{"compound": "tetragonal FeAg2Cu", "space_group": "P4/mmm", "method": "PBEsol", "calculated energy band gap [eV]": 0.00}
{"compound": "Na3Sr3AsSb2", "space_group": "P-62m", "method": "r2SCAN+D4+SOC", "calculated energy band gap [eV]": 1.50}
{"compound": "Ti3Fe6In2Ga", "space_group": "Immm", "method": "PBEsol+DMFT", "calculated energy band gap [eV]": 0.00}
{"compound": "ZnAlPO", "space_group": "Pca21", "method": "PBEsol", "calculated energy band gap [eV]": 1.23}